compound  functional  valence band offset (Ga₂AsP relative to Cu₃TaS₄) [eV]  conduction band offset (Ga₂AsP relative to Cu₃TaS₄) [eV]
P-4m2 Ga2AsP(001) [zincblende (100)] on P-43m Cu3TaS4(100), fit 3  r²SCAN+rVV10 with HSE06 band edges  1.65  0.565